| Formula | Case | Functional | Remark | Result |
|---|---|---|---|---|
| fluorine-passivated Si$_{0.5}$Ge$_{0.5}$(100)-2×1 surface with a single F bonded to every dimer atom | etch step H(g) → H (on the site's neighbour Si), with the surface's Ge-Si parted (the first reaction of H• near the Si-Si back bond of (*GeF)(*Si)2SiF), at a site with one Si that starts bonded to Si at 2.35, Ge at 2.40, Ge at 2.40 and Ge at 2.40 Å, 1.22 nm² cell | r2SCAN+rVV10 | one random arrangement of the alloy | vibrational zero-point correction to the product energy with respect to the infinitely separated reactants 0.18 eV |
| Nb(110) with a terrace Cl coverage of 3.3 nm⁻² | etch step *NbCl + *Cl → NbCl2(g) (the Nb is an adatom, and takes Cl from the terrace), in-plane supercell area: 1.23 nm2 | r2SCAN+rVV10 | the open-shell product is less sure | ΔZPE for the step to the separated products -0.05 eV |
| bare rutile SnO2(110) | reaction SiMe3(NMe2) → SiMe3* + NMe2* (dissociative adsorption), 1.29 nm² simulation cell | r2SCAN+rVV10 | charge probably enters the slab's conduction band, so it's sensitive to the k-mesh and method; sensitive to the slab's thickness; the path was followed in a higher electronic state | ΔE$_{ZPE}$ of the product state, referenced to the separated reactants -0.01 eV |
| a-InGaZnO$_4$ with 6.9 OH/nm² | reaction O-H* + O-Zr(NEtMe)3* → (O)2Zr(NEtMe)2* + HNEtMe (later ligand exchange; following O-H* + Zr(NEtMe)4 → O-Zr(NEtMe)3* + HNEtMe; the grafted Zr is bonded to one O and one OH of the surface), 1.16 nm² simulation cell | r2SCAN+rVV10 | may be largely strain; one patch of a glass that a learned potential made; other bonds change too | zero-point vibrational contribution to the energy of reaction to the separated products 0.02 eV |
| otherwise H-covered Si(001)-2×1, with one Sn atom in the nearest like top site that isn't bonded to the site | reaction Cl* + H* → HCl(g) (recombinative desorption) at neighbouring atoms of two dimers in one row (Si-Cl and Si-H), 2.36 nm² cell | r2SCAN+rVV10 | - | zero-point vibrational contribution to the energy of reaction to the separated products -0.08 eV |
| strained Si(001)-2x1:H (+3.0% in-plane, negative for compression) | reaction H(g) + H* → H2(g) (abstraction by a radical) at a surface Si atom, 2.51 nm² simulation cell | r2SCAN+rVV10 | - | change in zero-point energy from the separated reactants to the separated products 0.06 eV |
| 4H-SiC(0001):H (1 H per top Si) | etch step (*C)3SiH + F(g) → (*C)3Si• + HF(g) (F• taking H), lateral cell size: 0.98 nm² | r2SCAN+rVV10 | on the hexagonally stacked one of this polytype's two terraces | ZPE(separated products) − ZPE(separated reactants) 0.01 eV |
| β-Si$_3$N$_4$(0001) with 6.0 × 10^14 cm⁻² NH$_2$ and 6.0 × 10^14 cm⁻² NH | etch step (*N)2SiF2 + H2(g) → (*N)SiHF2 + *NH (H2 breaking the Si-N back bond; once the site has reacted with 1 HF; the site also has a dative bond to *NH2), in-plane supercell area: 1.50 nm2 | r2SCAN+rVV10 | other bonds change too | zero-point contribution to the reaction energy, referenced to the separated reactants and taken to the product 0.24 eV |
| α-cristobalite SiO$_2$(101) with single silanols (one OH per surface Si) at 4.9 per nm² | reaction O-Hf(NEtMe)3* + H → O-Hf(NEtMe)2* + HNEtMe (ligand's removal by a hydrogen atom; following O-H* + Hf(NEtMe)4 → O-Hf(NEtMe)3* + HNEtMe; the grafted Hf is bonded to one O and one OH of the surface), 1.63 nm² simulation cell | r2SCAN+rVV10 | - | change in zero-point energy from the separated reactants to the separated products 0.29 eV |
| Ir(111) with a terrace Cl coverage of 1.0 nm⁻² | etch step *Ir + *Cl → IrCl(g) (the Ir is an adatom, and takes Cl from the terrace), in-plane supercell area: 1.02 nm2 | r2SCAN+rVV10 | the open-shell product is less sure | ΔZPE for the step to the separated products -0.02 eV |
| a-Y$_2$O$_3$ | reaction Y-O + HF → Y-F + H-O of one molecule with one Y-O bond, single reaction site chosen for low E$_{product}$, 2.18 Å bond, first shell of attacked Y: 6 O, of leaving O: 3 Y, θ at O = 98° and 110° relative to the bond | r2SCAN+rVV10 | a learned potential made the glass; other bonds change too; the molecule falls apart with no barrier; the attacked bond doesn't fully break | zero-point vibrational energy correction to the reaction energy (isolated molecule and bare glass as reactants) 0.08 eV |
| Ge(110) surface with each topmost Ge atom bonded to one H atom | etch step (*Ge)(*GeH)2GeH + H(g) → (*GeH)2GeH2 + *Ge• (H• breaking the Ge-Ge back bond), lateral cell size: 1.36 nm² | r2SCAN+rVV10 | - | vibrational zero-point correction to the product energy with respect to the infinitely separated reactants 0.19 eV |
| a-SiN:H ([H] = 20 at.%, cell composition Si$_{44}$N$_{62}$H$_{26}$) | reaction Si-H + NH3 → Si-NH2 + H2 of one molecule with one Si-H bond, single site chosen for low product energy, bond length: 1.49 Å, attacked Si coordination: 1 H + 3 N, leaving H coordination: 1 Si | r2SCAN+rVV10 | the glass is a bond-switching model; other bonds change too | zero-point vibrational energy correction to ΔE$_{rxn}$ (from the separated molecule and glass, by-product taken out to the gas phase) -0.13 eV |
| Mo(110) with a terrace Cl coverage of 5.4 nm⁻² | etch step *MoO2Cl + *Cl → MoO2Cl2(g) (the Mo is an adatom, and takes Cl from the terrace), in-plane supercell area: 1.12 nm2 | r2SCAN+rVV10 | the initial surface has a lower form | ΔZPE for the step to the separated products 0.01 eV |
| non-crystalline SiBCN with 8 atom % H (represented by Si$_{28}$B$_{24}$N$_{54}$C$_8$H$_{10}$) | reaction Si-C + HBr → Si-Br + H-C of one molecule with one Si-C bond, at one 1.77 Å bond picked for a low product, with the attacked Si bonded to 2 N and 1 C, and the leaving C to 1 B and 2 Si at angles of 110° and 117° to the bond | r2SCAN+rVV10 | the glass is a bond-switching model; other bonds change too; this glass's gap and easiest reactions may be those of defects; the molecule splits at another bond first; the attacked bond doesn't fully break | zero-point vibrational energy correction to the reaction energy (isolated molecule and bare glass as reactants) 0.16 eV |
| otherwise H-terminated GaN(0001) | reaction Cl* + H* → HCl(g) (recombinative desorption) at two neighbouring top atoms (Ga-Cl and Ga-H), three out of four top-layer atoms carry H, 1.05 nm² simulation cell | r2SCAN+rVV10 | - | zero-point vibrational contribution to the energy of reaction to the separated products -0.08 eV |
| Co(0001) with a terrace Br coverage of 1.2 nm⁻² | etch step *CoBr + *Br → CoBr2(g) (the Co is an adatom, and takes Br from the terrace), in-plane supercell area: 0.84 nm2 | r2SCAN+rVV10 | the open-shell product is less sure | ΔZPE for the step to the separated products -0.02 eV |
| W(110) with a terrace Cl coverage of 5.3 nm⁻² | etch step *WCl4 + *Cl → WCl5(g) (the W is an adatom, and takes Cl from the terrace), in-plane supercell area: 1.13 nm2 | r2SCAN+rVV10 | the open-shell product is less sure | ΔZPE for the step to the separated products -0.05 eV |
| hydrogenated amorphous Si network (H$_{12}$Si$_{108}$) in which 10% of the atoms are H | reaction Si-H + H2O → Si-OH + H2 of one molecule with one Si-H bond, at one 1.5 Å bond picked for a low transition state, with the attacked Si bonded to H at 1.50, Si at 2.32, Si at 2.37 and Si at 2.38 Å, and the leaving H to 1 Si | r2SCAN+rVV10 | a learned potential made the glass; some cells of the glass have a lower form | zero-point vibrational energy correction to ΔE$_{rxn}$ (from the separated molecule and glass, by-product taken out to the gas phase) -0.15 eV |
| Ru(0001) with 1.0 F per nm² on its terrace | etch step *RuOF + *F → RuOF2(g) (the Ru is an adatom, and takes F from the terrace), 1.01 nm² cell | r2SCAN+rVV10 | the open-shell product is less sure | ΔZPE for the step to the separated products -0.02 eV |
| hydroxylated monoclinic-phase HfO$_2$ ($\bar{1}$11), OH site density 2.3 per nm² terminal plus 2.3 per nm² bridging | reaction O-H* + HfCp2Cl2 → O-Hf(C5H5)2Cl* + HCl (first ligand exchange), 1.31 nm² simulation cell | r2SCAN+rVV10 | the reference surface relaxed to a lower form; the surface rearranged as it relaxed | change in zero-point energy from the separated reactants to the separated products -0.15 eV |
| bare GaN(11$\bar{2}$0) surface | reaction Al (adatom) + Ga (top layer) → Al (top layer) + Ga (adatom) (an adatom's exchange into the top layer), 1.14 nm² simulation cell | r2SCAN+rVV10 | - | change in zero-point energy on reaction 0.03 eV |
| a-AlN | reaction Al-N + H2O → Al-OH + H-N of one molecule with one Al-N bond, at one 1.86 Å bond picked for a low product, with the attacked Al bonded to 4 N, and the leaving N to 4 Al at angles of 94°, 101° and 139° to the bond | r2SCAN+rVV10 | a learned potential made the glass; other bonds change too; the molecule falls apart with no barrier; the attacked bond doesn't fully break | zero-point vibrational energy correction to the reaction energy (isolated molecule and bare glass as reactants) 0.16 eV |
| hydrogenated amorphous silicon carbide (SiC:H) with 42% H (modelled as Si40C44H60) | reaction Si-H + NH3 → Si-NH2 + H2 of one molecule with one Si-H bond, at one 1.5 Å bond picked for a low product, with the attacked Si bonded to 1 H and 3 C, and the leaving H to 1 Si | r2SCAN+rVV10 | the glass is a bond-switching model | zero-point vibrational energy correction to ΔE$_{rxn}$ (from the separated molecule and glass, by-product taken out to the gas phase) -0.14 eV |
| a-Zr$_2$Al$_2$O$_7$ | reaction Zr-O + HF → Zr-F + H-O of one molecule with one Zr-O bond, for cleavage of one typical Zr–O bond of length 2.38 Å, Zr center bound to 7 O, departing O bound to 1 Al and 3 Zr, angles at O of 87°, 90° and 129° to the bond | r2SCAN+rVV10 | a learned potential made the glass; other bonds change too; the molecule splits at another bond first | zero-point vibrational energy correction to the reaction energy (isolated molecule and bare glass as reactants) 0.14 eV |
| a-Ta$_2$O$_5$ | reaction Ta-O + NH3 → Ta-NH2 + H-O of one molecule with one Ta-O bond, breaking one 2.04 Å bond, chosen for its low saddle-point energy, between an attacked Ta with 6 O ligands and a leaving O linking 2 Ta at an angle of 159° | r2SCAN+rVV10 | a learned potential made the glass; other bonds change too; the attacked bond doesn't fully break; includes a lasting rearrangement of the glass | zero-point vibrational energy correction to the reaction energy (isolated molecule and bare glass as reactants) 0.12 eV |
| phosphosilicate glass with one P to eight Si (modelled as Si32P4O74) | reaction Si-O + HCl → Si-Cl + H-O of one molecule with one Si-O bond, at one 1.63 Å bond picked for a low product, with the attacked Si bonded to 4 O, and the leaving O to 2 Si at an angle of 137° to the bond | r2SCAN+rVV10 | the glass is a bond-switching model | zero-point vibrational energy correction to the reaction energy (isolated molecule and bare glass as reactants) 0.14 eV |
| otherwise H-covered Ge(001)-2×1 | reaction GeH4(g) → GeH3* + H* (dissociative adsorption; GeH3 goes to the Ge atom and H to the Sn atom) at the two atoms of one dimer (bare Ge and bare Sn), 2.56 nm² cell | r2SCAN+rVV10 | other bonds change too; the product isn't quite the equation's | ΔE$_{ZPE}$ of the product state, referenced to the separated reactants -0.05 eV |
| hydroxylated monoclinic ZrO2(-111), with 4.5 bridging OH per nm² | etch step HCl(g) → Cl (on 1 Zr) + H (on 1 O) (HCl splitting its H-Cl bond, starting over Zr and O), lateral cell size: 1.33 nm² | r2SCAN+rVV10 | - | vibrational zero-point correction to the product energy with respect to the infinitely separated reactants 0.15 eV |
| α-AlF$_3$(01$\bar{1}$2) decorated with a single added AlF$_3$ unit | ligand transfer F* + AlCl(CH3)2 → CH3* + AlFCl(CH3), which hands CH3 to the added Al atom (originally bonded to 5 F; already with 2 CH3 in place of as many F), in-plane supercell area: 1.92 nm2 | r2SCAN+rVV10 | other bonds change too | ΔE$_{ZPE}$ for the reaction, from isolated reactants to isolated products 0.00 eV |
| amorphous HfAl2O5 | reaction Hf-O + HF → Hf-F + H-O of one molecule with one Hf-O bond, at one 2.23 Å bond picked as typical, with the attacked Hf bonded to 5 O, and the leaving O to 1 Al and 2 Hf at angles of 100° and 140° to the bond | r2SCAN+rVV10 | a learned potential made the glass; other bonds change too; the molecule falls apart with no barrier | zero-point vibrational energy correction to the reaction energy (isolated molecule and bare glass as reactants) 0.13 eV |
| a-Y$_2$Si$_2$O$_7$ | reaction Si-O + H2O → Si-OH + H-O of one molecule with one Si-O bond, for cleavage of an individual 1.57 Å Si–O bond chosen for a low-lying transition state, target Si bearing 4 O, departing O shared by 1 Si and 1 Y, bridging angle 139° | r2SCAN+rVV10 | a learned potential made the glass; other bonds change too; the attacked bond doesn't fully break; includes a lasting rearrangement of the glass | zero-point vibrational energy correction to the reaction energy (isolated molecule and bare glass as reactants) 0.11 eV |